Calculated properties

A Gd atom occupying a Si lattice site (Gd_Si) in β-carborundum (net charge -1 e) was studied in PBEsol (partly with r²SCAN force constants) + T-matrix (remark: not checked against measurements; the defect's scattering is probably a little low; a weak resonance can come from the cell's size; from a small supercell, whose images affect the defect strongly), where its phonon-scattering resonance frequency f_res equals 3.1 THz. A Ru atom occupying a B lattice site (Ru_B) in boron nitride (space group F-43m) (net charge +1 e) was studied in PBEsol (partly with r²SCAN force constants) + T-matrix (remark: not checked against measurements; the defect's scattering is probably a little low; a weak resonance can come from the cell's size; from a small supercell, whose images affect the defect strongly), where its phonon-scattering resonance frequency f_res equals 4.8 THz. A Nb substitutional (Nb_C) in cubic diamond (carbon) (relaxed off-site Nb configuration, +1 charge state) was studied in r²SCAN + T-matrix (remark: not checked against measurements), where its phonon-scattering resonance frequency f_res equals 7.0 THz. A F atom occupying a P lattice site (F_P) in ZB indium monophosphide (relaxed off-site F configuration, +2 charge state) was studied in PBEsol (partly with r²SCAN force constants) + T-matrix (remark: not checked against measurements; the defect's scattering is probably a little low; a weak resonance can come from the cell's size; rough, as an atom is too loosely held to be harmonic), where its phonon-scattering resonance frequency f_res equals 0.97 THz. Within r²SCAN + T-matrix, Sn on P's site in zinc-blende BP (space group F-43m) (charge -1) (remark: not checked against measurements) is found to have a phonon-scattering resonance frequency f_res of 4.3 THz. A Co substitutional (Co_Si) in c-elemental silicon (net charge -1 e) was studied in r²SCAN + T-matrix (remark: not checked against measurements; rough, as its electronic state depends on the k-points; its structure depends on the supercell's size), where its phonon-scattering resonance frequency f_res equals 2.4 THz. Within PBEsol (partly with r²SCAN force constants) + T-matrix, a Pb atom occupying an Al lattice site (Pb_Al) in wurtzite aluminium nitride (space group P63mc) (net charge +1 e) (remark: not checked against measurements; the defect's scattering is probably a little low; a weak resonance can come from the cell's size; from a small supercell, whose images affect the defect strongly) is found to have a phonon-scattering resonance frequency f_res of 2.8 THz.